Simulation summary

GaZnScCa (space group F4̄3m, no. 216), (110)-oriented surface, 9.7 Å film by r2SCAN+SOC (remark: doubtful: it includes the strain energy of another functional's geometry) => E_surf 0.96 J m-2